DFT results

| Compound | Space group | Case | Method | Remark | Result | experiment |
|---|---|---|---|---|---|---|
| Ga2S2Te | I41md | neutral Li interstitial, 30-atom cell, from the pure elements | PBE+D3(BJ) | - | formation enthalpy -0.34 eV | - |
| Ti2NiMnO6 | R3, no. 146 | - | r2SCAN | - | a 5.087 Å; lattice parameter c 13.84 Å | - |
| MoSeTe | Cm, No. 8 | - | vdW-DF-C09 | - | conduction-band effective mass 0.59 mₑ | - |
| Ba$_{2}$SrSn$_{3}$O$_{9}$ | P-3m1, No. 164 | - | PBE+D3(BJ) | - | hole eff. mass (directional harmonic avg.) 1.019 mₑ; excess enthalpy over a mechanical mixture of Pm-3m BaSnO$_{3}$ and Pm-3m SrSnO$_{3}$ 1.322 meV/atom | - |
| Pb$_{4}$S$_{3}$Se | R-3m, No. 166 | - | PBE | - | a 4.285 Å; lattice parameter c 41.99 Å; calculated density 7.491 g/cm3; mean NN distance 3.020 Å; minimum distance between any two atoms 3.009 Å | - |
| SnGeO$_{4}$(100) | P-42$_{1}$m, No. 113 | 7.0 Å film | PBE | - | computed lowest direct bandgap 1.636 eV | - |
| Nb$_{2}$VN$_{3}$ | P-6m2, No. 187 | $\mathrm{Ta_{Nb}}$ (site 1 of 2), 25% Ta | PBEsol | - | density of states within about 0.4 eV of the Fermi energy 0.193 states/eV per atom | - |
| Bi$_{3}$SbSeS$_{2}$Te$_{3}$ | Cm, No. 8 | - | PBE+D3 | - | atomic volume 30.8 Å³ per atom | - |
| CaAl2Si2-type BaCd$_{2}$As$_{2}$(10-11) | - | 10.6 Å film | PBE | - | VBM depth below vacuum 3.69 eV | - |
| HfZrCN | R3m | W substituting for Hf, 1 in 7 | PBE | - | a 3.258 Å; lattice parameter c 16.00 Å; mean dopant–neighbour distance over the 6 closest atoms 2.270 Å; relative change in volume per atom -1.159 % | - |
| Hg$_{2}$Zn$_{2}$Se$_{2}$TeS(11-20) | R3m, No. 160 | 8.6 Å film | PBE | - | electron affinity (EA) 4.46 eV | - |
| Ti$_{4}$FeCo$_{3}$ | Im-3m, No. 229 | - | r2SCAN | - | magnetization M 0.35 μ_B/atom | - |
| Ba$_{3}$SrO$_{4}$ | Pm-3m, No. 221 | - | rigid-ion Morse (force field) | - | Γ-point frequency of the computational cell's topmost phonon branch 400.3 cm⁻¹ | - |
| TiNbO$_{4}$ | I-4m2, No. 119 | - | PBEsol | - | max. atomic spin moment m$_{s}$ 0.350 μ_B | - |
| stishovite (SiO$_{2}$) | - | (001) slab, 8.1 Å film | r2SCAN+D4 | doubtful: it includes the strain energy of another functional's geometry | γ$_{surf}$ 3.13 J m⁻² | SiO2 (phase not stated): mean surface energy 0.287 J/m² |
| Pb$_{4}$Te$_{3}$S | Pm-3m, No. 221 | - | LDA | - | formation enthalpy -0.37 eV per atom | - |
| In$_{2}$SeS | Cm, No. 8 | 2D slab, 1 layer | PBE+D3(BJ) | - | mean NN distance 2.573 Å; thickness excluding van der Waals radii 5.506 Å; a 3.938 Å; b-axis length 20.43 Å | - |
| NaLiC$_{2}$ | C2, No. 5 | $\mathrm{H_{i}}^{0}$, 24-atom cell | PBE | - | greatest distance moved by any host atom 0.386 Å | - |
| AlB2-type TiB2 | P6/mmm | neutral B vacancy, 24-atom cell | r2SCAN | - | density of states within about 0.4 eV of the Fermi energy 0.249 states/eV per atom | - |
| ordered In0.25Ga0.25Al0.5P (11-20) surface | P3m1 | d_slab = 5.9 Å | SCAN | - | electron affinity (EA) 4.50 eV | - |
| NiRu$_{3}$Si$_{8}$ | Pm-3m, No. 221 | - | PBE | - | atomic volume 14.7 Å³ per atom | - |
| rutile GeO$_{2}$ | P4$_{2}$/mnm, No. 136 | $\mathrm{Hf_{Ge}}$, 1 in 8 | PBEsol | - | a 4.488 Å; lattice parameter c 2.929 Å; mean dopant–neighbour distance over the 6 closest atoms 2.029 Å; relative change in volume per atom 4.305 % | - |
| CdZn$_{2}$SeTe$_{2}$(11-20) | P3m1, No. 156 | 8.5 Å film | PBEsol | - | γ$_{surf}$ 0.24 J m⁻² | - |
| Ta2Se3S | - | sheet | PET-OMat-S (machine-learned potential) | - | formation enthalpy -0.88 eV per atom | - |